PBEsol gives ZrN [#194] (biaxially strained by -3% in the (0001) plane) a density of states within about 0.2 eV of the Fermi energy of 0.293 states/eV per atom, a total energy per atom referenced to zero strain of 40.64 meV/atom and a mean in-plane normal stress in the tension-positive convention of -18.67 GPa.